{"compound": "N migration along O–Si⁴⁺–O at the Si(111)/SiO₂ interface (model A, site 1, Si–O–Si angles 117° and 117°)", "method": "PET-MAD (a learned potential)", "net energy change on hopping [eV]": -0.184, "migration energy [eV]": 1.75}
{"compound": "O₂ on an Os monolayer on Co(0001) under +7% strain with 3/4 ML of preadsorbed O", "method": "BEEF-vdW (Quantum ESPRESSO)", "ΔE‡(O₂ dissociation) [eV]": 0.97, "O₂ dissociative adsorption energy E_ads [eV]": -2.45}
{"compound": "Si hopping along O-Si⁴⁺-O at a Si(001)/SiO2 interface, model A (around 1: Si-O-Si 118° and 132°)", "method": "r2SCAN (CP2K, on a learned potential's structure)", "formation energy referenced to the atom in crystalline Si [eV]": 4.67, "net energy change on hopping [eV]": -0.858}
{"compound": "boron dopant replacing silicon at site 1 of atomic plane 5 (coordinated by 4 Si) at the interface between silicon and amorphous Ti₀.₅₀Si₀.₅₀, sample 1", "method": "a tunnelling model on r2SCAN (VASP, relaxed, k points: 6)", "log base 10 of the area-specific contact resistance in Ω cm²": -9.34}